NiAuSn8 (C222), (010) surface, 17.1 Å film | r2SCAN | density of states within about 0.2 eV of the Fermi energy: 0.402 states/eV per atom